We ran PBEsol + Boltzmann transport with a constant relaxation time on Rh4La3Ge4 (Immm) (r2SCAN structure, axes a < b < c) (remark: the same calculation in r2SCAN missed its lab check on Hall coefficients for a constant mean free path; so anisotropic that a polycrystal's value can lie far from the mean) and found that its ordinary low-field Hall coefficient R_H for B ∥ a at 295 K (negative for electrons) is 11.6 ×10⁻¹⁰ m³/C, its ordinary Hall coefficient R_0 at 295 K in a weak field parallel to b (negative for electron-like carriers) is -0.097 ×10⁻¹⁰ m³/C, its 295 K low-field ordinary Hall coefficient (B along c, electrons negative, holes positive) is -3.52 ×10⁻¹⁰ m³/C and its direction-averaged initial slope dρ_H/dB of the ordinary Hall resistivity at 295 K (negative if electron-like) is 2.67 ×10⁻¹⁰ m³/C.

We ran r2SCAN + Boltzmann transport with a constant mean free path on Co2PdTa4Se12 (C2/m) (r2SCAN structure, axes b < a < c) (remark: this method missed its lab check; without dispersion, so weakly bound layers or chains may lie too far apart; its Fermi surface is small, so slight doping could change this greatly; may not be converged; the bands' parts of the mean Hall coefficient nearly cancel, so unequal scattering could change even its sign; so anisotropic that a polycrystal's value can lie far from the mean; numerically unsure, as it hardly conducts in one direction) and found that its direction-averaged initial slope dρ_H/dB of the ordinary Hall resistivity at 295 K (negative if electron-like) is -82.7 ×10⁻¹⁰ m³/C.

We ran PBEsol + Boltzmann transport with a constant mean free path on PtYGe2 (Immm) (r2SCAN structure, axes a < b < c) (remark: the same calculation in r2SCAN missed its lab check; so anisotropic that a polycrystal's value can lie far from the mean) and found that its ordinary low-field Hall coefficient R_H for B ∥ a at 295 K (negative for electrons) is 0.698 ×10⁻¹⁰ m³/C, its ordinary Hall coefficient R_0 at 295 K in a weak field parallel to b (negative for electron-like carriers) is 1.80 ×10⁻¹⁰ m³/C, its 295 K low-field ordinary Hall coefficient (B along c, electrons negative, holes positive) is 6.42 ×10⁻¹⁰ m³/C and its direction-averaged initial slope dρ_H/dB of the ordinary Hall resistivity at 295 K (negative if electron-like) is 2.97 ×10⁻¹⁰ m³/C.